Formula & Space group & Case & Functional & Remark & Result \\
\hline
monoclinic HfO2, space group P21/c, with Ce substituted on 6.25% of the cation sublattice & - & epitaxially strained to the (111) plane of the polar phase at -2% biaxial strain, in its own lowest-energy orientation, single Hf30Ce2O64 SQS & HSE06 on r2SCAN+rVV10 geometries & not checked against measurements; the monoclinic phase is strongly distorted & calculated electronic band gap (counting any defect levels) 4.18 eV \\
β-Si3N4 & P63/m, no. 176 & Mn_i, dopant-favourable growth limit, μ_Mn − μ_Mn(elemental) = -0.26 eV & r2SCAN with HSE06 band edges & a lower state may be missing; an unsure finite-size correction; not checked against measurements & formation energy in the -4 charge state with the Fermi level at the valence band maximum 26.21 eV; formation energy in the -5 charge state with the Fermi level at the valence band maximum 32.93 eV \\
W-for-Ta substitution in amorphous Ir45Ta55 & - & site average & r2SCAN meta-GGA & this method missed its lab check; a learned potential made the glass; only 2 sites gave a value; sites were chosen for an easy hop of the host's atom & activation energy of the vacancy hop relative to that of Ta itself (difference in barriers minus vacancy binding) 1.07 eV \\
hydrogen interstitial (H_i) in a-In-Ga-Zn-O with In:Ga:Zn = 1:3:2 & - & structure 1, 168 atoms per cell & HISS & a learned potential made the glass; not checked against measurements & energy below the CB edge at which the formation energies of the most stable +1 site and the most stable -1 site cross (hydride only for charge -1) -0.17 eV; (+1/-1) charge transition level below the conduction band minimum, between the most stable site of each charge state -0.04 eV \\